Sr2Mn2SnO8 [C2/m, monoclinic], (110) facet, 10.4-Å-thick slab by PET-OMat-S+D3(BJ) (machine-learned potential) -> surface energy 1.00 J/m^2